Simulation summary

We ran PBEsol on Ge3SiO8 (Cmmm) (+3% biaxial strain in the (001) plane, other dimensions held) (remark: without LO-TO splitting) and found that its ω_max(Γ) is 776 cm⁻¹.